{"formula": "Y3RuPt2", "sg": "Cmmm", "xc": "DFT-r2SCAN", "σ_abs/V for a small spherical nanoparticle in water at λ = 400–700 nm [μm²/μm³]": 24, "σ_abs/V for a small spherical nanoparticle in water at λ = 700–1350 nm [μm²/μm³]": 5.3}
{"formula": "Ca3Pt7Si2", "sg": "R-3m", "xc": "DFT-r2SCAN", "σ_abs/V for a small spherical nanoparticle in water at λ = 400–700 nm [μm²/μm³]": 22, "σ_abs/V for a small spherical nanoparticle in water at λ = 700–1350 nm [μm²/μm³]": 4.3}